According to HSE06, CuRuZr₄ in Cmmm (+0.5% isotropic strain within the (100) plane) has a volume of 19.2 Å³ per atom.